Computed values

bare Si(001)-2×1, band of the antisymmetric deformation of SiH3 bonded to Si (2 modes per cell) at the reacting site after the step SiH4(g) → SiH3* + H* (at the two atoms of one dimer (bare Si and bare Si)), 2.4 nm² cell by r²SCAN+rVV10 (remark: the product may have lower forms) => intensity-weighted band centre (harmonic) 937 cm⁻¹, harmonic wavenumber after deuteration (H → D) 671 cm⁻¹
α-quartz silica, Sn_Si–Hᵢ, charge -1, C1 symmetry, local vibrational mode: the 2nd highest of 2, a bend or wag of H across its bond to O, in a phonon gap by DFT-r2SCAN (remark: its lab check passed, but had no case like this; less sure, as it changed much in a smaller cell) => harm. freq. 991 cm⁻¹, harmonic vibrational frequency with ¹⁸O substituted for ¹⁶O at an O site 0.99 Å from the defect H atom 974 cm⁻¹
ferroelectric orthorhombic hafnia, V_O–Hᵢ, charge +1, at a 3-fold site of O, C1 symmetry, local vibrational mode: the 2nd highest of 3 by DFT-r2SCAN (remark: the H fills the vacancy) => harm. freq. 981 cm⁻¹
Ge(100)-(2×1), with one OH and one H on each dimer, and every OH on the same side of the row, gain peak (mostly the O-H stretch of OH bonded to Ge; the higher in wavenumber of 2 such) in the infrared difference spectrum (after less before, reacting groups only, field normal to the surface, 20 cm-1 line width) of the step O-H* + HfCl4 → O-HfCl3* + HCl, 1.3 nm² cell by r²SCAN+rVV10 (remark: the product may have lower forms) => harm. freq. 3779 cm⁻¹
surface-hydroxylated α-Al₂O₃(0001) with bridge-bonded OH at an areal density of 15.3 nm⁻², band of the bend of OH bonded to two Al and Hf (the lower in wavenumber of 2 such; 2 modes per cell) at the reacting site before the step O-H* + O-HfCl3* → (O)2HfCl2* + HCl (earlier: HfCl4 binds at O-H and loses Cl as HCl), 1.4 nm² cell by DFT-PBEsol (remark: such values missed their lab check in r2SCAN+rVV10) => intensity-weighted band centre (harmonic) 832 cm⁻¹
β-Si₃N₄(0001) with NH₂ and NH coverages of 6.0 and 6.0 nm⁻², band of the scissor of NH2 bonded to two Si (one mode per cell) at the reacting site after the step N-MoF5* + N2H4 → N-MoF4(NHNH2)* + HF (earlier: MoF6 binds at N-H and loses F as HF; one surface proton had also moved), 1.5 nm² cell by r²SCAN+rVV10 (remark: such values missed their lab check in r2SCAN+rVV10; the product may have lower forms) => harm. freq. 1574 cm⁻¹, harmonic wavenumber after deuteration (H → D) 1148 cm⁻¹
zinc-blende indium phosphide, Hᵢ center, charge +1, C3v symmetry, local vibrational mode: the 2nd highest of 4 found about its light atoms, a bend or wag of H across its bond to P, 2-fold degenerate by DFT-r2SCAN (remark: further local modes may be missing) => harm. freq. 419 cm⁻¹, ω_harm (64-site cell, 1 k-point) 415 cm⁻¹